Simulation summary

Q: What does r2SCAN meta-GGA give for Tl on C's site at the coherent twin boundary on (111) in C (space group #227) (q = -1)?
A: The QTAIM charge of Tl in the site adjacent to the fault plane is 0.92 e, the dNN(Tl), site closest to fault plane is 1.923 Å, the thallium Bader net charge away from the fault (bulk-like site) is 0.94 e and the dNN(Tl) far from the fault is 1.928 Å.

Q: What does r2SCAN meta-GGA give for Tl on In's site at the coherent twin boundary on (111) in InAs (space group #216) (rotation twin, q = 0)?
A: The QTAIM charge of Tl in the site adjacent to the fault plane is 0.45 e, the dNN(Tl), site closest to fault plane is 2.698 Å, the thallium Bader net charge away from the fault (bulk-like site) is 0.45 e, the dNN(Tl) far from the fault is 2.696 Å and the relaxation volume at a bulk-like site far from the fault plane is 4.2 Å^3.

Task: estimate the r2SCAN (VASP) result for Tl on Ga's site at the extrinsic stacking fault on (111) in GaAs (space group F-43m) (charge 0).
Answer: QTAIM charge of Tl in the site adjacent to the fault plane 0.4 e, d_min(Tl–As) at the site closest to the fault plane 2.632 Å, distance of the Tl atom from its nominal position when occupying the site nearest the fault plane 0.00 Å, thallium Bader net charge away from the fault (bulk-like site) 0.4 e, shortest Tl–As bond length far from the fault 2.635 Å and Tl off-site displacement (far from the fault plane) 0.00 Å

Task: estimate the r2SCAN meta-GGA result for an extra Tl atom in amorphous Pd78Cu6Si16 (relaxed from the largest voids, mean over sites) (remark: a learned potential made the glass).
Answer: q_Bader(Tl) at the lowest-barrier saddle point 0.42 e, volume assigned to thallium by Bader partitioning at the transition state of the lowest-activation-energy hop 17.8 Å^3, m_Tl at the transition state (TS) of the lowest-barrier hop 0.0 Bohr magnetons and NN distance of Tl (saddle point, lowest-barrier hop) 2.60 Å

Q: What does r2SCAN (VASP) give for Tl on In's site at the intrinsic stacking fault on (111) in InSb (space group F-43m) (charge 0)?
A: The QTAIM charge of Tl in the site adjacent to the fault plane is 0.2 e, the d_min(Tl–Sb) at the site closest to the fault plane is 2.883 Å, the distance of the Tl atom from its nominal position when occupying the site nearest the fault plane is 0.01 Å, the thallium Bader net charge away from the fault (bulk-like site) is 0.2 e, the shortest Tl–Sb bond length far from the fault is 2.879 Å and the Tl off-site displacement (far from the fault plane) is 0.01 Å.

Q: What does r2SCAN (VASP) give for Tl on Al's site at the intrinsic stacking fault on (111) in AlN (space group F-43m) (charge 0)?
A: The QTAIM charge of Tl in the site adjacent to the fault plane is 1.1 e, the d_min(Tl–N) at the site closest to the fault plane is 2.149 Å, the distance of the Tl atom from its nominal position when occupying the site nearest the fault plane is 0.04 Å, the thallium Bader net charge away from the fault (bulk-like site) is 1.1 e, the shortest Tl–N bond length far from the fault is 2.160 Å and the Tl off-site displacement (far from the fault plane) is 0.00 Å.

Q: What does r2SCAN (VASP) give for Tl on Ga's site at the intrinsic stacking fault on (111) in GaP (space group #216) (q = 0)?
A: The QTAIM charge of Tl in the site adjacent to the fault plane is 0.5 e, the d_min(Tl–P) at the site closest to the fault plane is 2.547 Å, the distance of the Tl atom from its nominal position when occupying the site nearest the fault plane is 0.02 Å, the thallium Bader net charge away from the fault (bulk-like site) is 0.5 e, the shortest Tl–P bond length far from the fault is 2.540 Å and the Tl off-site displacement (far from the fault plane) is 0.00 Å.

Q: What does r2SCAN (VASP) give for Tl on Si's site at the intrinsic stacking fault on (111) in SiC (space group #216) (q = -1)?
A: The QTAIM charge of Tl in the site adjacent to the fault plane is 0.8 e, the d_min(Tl–C) at the site closest to the fault plane is 2.158 Å, the distance of the Tl atom from its nominal position when occupying the site nearest the fault plane is 0.04 Å, the thallium Bader net charge away from the fault (bulk-like site) is 0.8 e, the shortest Tl–C bond length far from the fault is 2.163 Å and the Tl off-site displacement (far from the fault plane) is 0.00 Å.

Task: estimate the r2SCAN meta-GGA result for an extra Tl atom in organosilicate glass (SiCOH) with CH₂ as a quarter of its bridges (charge state q = +1, lowest-energy site per supercell, averaged over supercells) (remark: the glass is a bond-switching model).
Answer: atoms-in-molecules (AIM) charge on Tl 0.87 e and M_tot 0 Bohr magnetons

Task: estimate the r2SCAN meta-GGA result for Tl on Ga's site at the intrinsic stacking fault on (111) in GaSb (space group #216) (q = 0).
Answer: QTAIM charge of Tl in the site adjacent to the fault plane 0.12 e, dNN(Tl), site closest to fault plane 2.832 Å, thallium Bader net charge away from the fault (bulk-like site) 0.11 e, dNN(Tl) far from the fault 2.824 Å and relaxation volume at a bulk-like site far from the fault plane 14.9 Å^3